PBEsol + non-self-consistent spin-orbit coupling on rescaled r2SCAN geometries predicts that an isolated [110] nanowire with a diameter of 0.95 nm, made of tetragonal molybdenum disilicide (space group I4/mmm, No. 139) (24 atoms per repeat, as Mo8Si16) (remark: partly reconstructed from the ideal cut; functionals differ widely on its moments) has an electronic density of states at the Fermi energy, N(EF) of 0.786 states/(eV atom). DFT-r2SCAN predicts that B at the [1-10]-tilt Σ11 (113) symmetric grain boundary in fcc Ir (1.17 solute atoms per nm²) (remark: this method missed its lab check) has an E_seg at the most stable site (reference: most stable site in bulk Ir, negative = bound) of -1.12 eV.